{"compound": "monoclinic PbCdHgZn3Se6", "space_group": "Cm, no. 8", "method": "GGA-PBE", "volumetric mass density [g/cm³]": 6.078, "mean nearest-neighbor separation [Å]": 2.560, "lattice parameter along the a axis [Å]": 15.41, "unit cell dimension b [Å]": 4.219, "lattice parameter c [Å]": 10.72, "β (conventional cell) [degrees]": 111.1}
{"compound": "cubic Cu3PtAl12", "space_group": "Im-3m, no. 229", "method": "EAM (force field)", "isotropic aggregate VS [km/s]": 2.972, "elastic-constant Debye temperature TD [K]": 396.6}